DFT results

- PrMoN2 (Pnma): DFT (r2SCAN) density 8.13 g/cm³, energy above competing phases 33 meV/atom, states at Fermi level 0.09 per eV per atom
- As3Sb4 (R-3m, no. 166): r2SCAN+rVV10 density 6.33 g/cm³, energy above competing phases 18 meV/atom, cohesive energy 2.90 eV/atom, states at Fermi level 0.11 per eV per atom
- Al2GeTe (I-42d, no. 122): r2SCAN+rVV10 density 3.98 g/cm³, energy above competing phases -1 meV/atom, cohesive energy 3.76 eV/atom
- barium titanium oxide Ba4Ti3O10 (I4/mmm, no. 139): DFT (r2SCAN) density 6.03 g/cm³, energy above competing phases 8 meV/atom, cohesive energy 6.31 eV/atom